First-principles data

At the rev-vdW-DF2 level, WTiSe2Te2 [P-6m2, hexagonal] (+1% biaxial strain in the (0001) plane) shows a volume of 23.9 Å³/atom. At the BLYP level, MgZn2O3 [P3m1, trigonal] (P3m1 order with 33% unlike pairs) shows a volume of 12.7 Å³/atom. At the DFT (PBEsol) level, HfZrSn2O8 [P2, monoclinic] shows a volume of 12.0 Å³/atom. According to DFT (PBEsol), SrAl2TiO6 [R32] (at 1.5 GPa) has a volume of 10.0 Å³/atom.